DFT results

4H-carborundum, point defect Cr_Si, 4H polytype, charge -1, spin 3/2, on the quasi-cubic site of Si, about Cs symmetry, nucleus: C with 3 Si at 1.83 to 1.86 Å and 1 Cr at 2.00 Å, 2.0 Å from the atom with the most spin, mean of 2 alike
functional: DFT-HSE06
¹³C isotropic hyperfine parameter a_iso: -14.6 MHz
anisotropic ¹³C HFC A_aniso (A∥ = A_iso + 2A_aniso): -1.19 MHz
Voronoi atomic spin population ρ: -0.031 electrons
Ns↑ − Ns↓ in the atom's PAW sphere: -0.007 electrons
p-projected spin magnetization within the atom's PAW sphere: -0.040 electrons